According to DFT-r2SCAN, oxygen-site carbon (CO) in monoclinic HfO$_2$ (P2$_1$/c) (O site surrounded by 3 Hf atoms averaging 2.08 Å away, m$_{tot}$(q = +6) = 0 μB, m$_{tot}$(q = +5) = 1 μB) (remark: it has rearranged away from the named sites; one charge is never the lowest (negative U); an unsure charge correction; the host also self-traps holes; such energies were too low in their lab check) has an E$_{abs}$ for hole photoemission to the valence band from q = +6 (vertical) of 3.45 eV.